crystal & system & functional & remark & energy relative to the start at s = 0.17 Å [meV per 4-atom cell] & energy relative to the start at s = 0.37 Å [meV per 4-atom cell] & energy relative to the start at s = 0.58 Å [meV per 4-atom cell] & energy relative to the start at s = 0.88 Å [meV per 4-atom cell] & energy relative to the start at s = 1.13 Å [meV per 4-atom cell] \\
\hline
2D GeSe (monolayer, SnS prototype) & at -2% strain along the zigzag axis with the other axis held, uniform polarization reversal at fixed lattice, s is the path length over all atoms & r²SCAN+rVV10 & not checked against measurements; the gap closes away from the polar form, so it's sensitive to the k-mesh & 45.9 & 256.5 & 408.3 & 254.6 & 232.5 \\